Compound & Space group & Functional & K0 [GPa] \\
\hline
Mg8Pd & I4/mmm & r²SCAN & 46 \\
Fe3AlSi2 & No. 123 & r²SCAN & 247 \\
CdSiSb2 & No. 122 & r2SCAN+rVV10 & 54 \\
Bi2Sn2Se5 & No. 164 & r2SCAN+rVV10 & 39 \\
Hf2ZnN & Cmcm & r²SCAN & 164 \\
TbCuPb & No. 186 & r²SCAN & 78 \\
Mn2(SO4)3 & No. 14 & r2SCAN+U & 58 \\
CoPdZn6 & No. 123 & r²SCAN & 126 \\
ThSiO4 & No. 14 & r²SCAN & 164 \\
C16H8Cl2Cu2N4O2 & No. 2 & r2SCAN+rVV10 & 22 \\
VSe4 & No. 15 & r2SCAN+rVV10 & 22 \\
TaPt2 & No. 63 & r²SCAN & 265 \\
CuIr2Te4 & No. 227 & r²SCAN & 87 \\
Sc3SiS2 & No. 71 & r²SCAN & 94 \\
Hf3Te4 & No. 12 & r2SCAN+rVV10 & 71 \\
MnPd6Ge & No. 123 & r²SCAN & 168 \\
Mg2MnTeO6 & No. 146 & r2SCAN+U & 149 \\
Y2InSn3 & No. 65 & r²SCAN & 62 \\
Y4Co2Sn5 & C2/m & r²SCAN & 73 \\
TiVGeC & No. 164 & r²SCAN & 183 \\
LaMgCu4 & No. 216 & r²SCAN & 88 \\
Mn2ZnGa & No. 123 & r²SCAN & 90 \\
La2YBi2 & No. 127 & r2SCAN+rVV10 & 54 \\
Y2AuAl6Ge4 & No. 166 & r²SCAN & 87 \\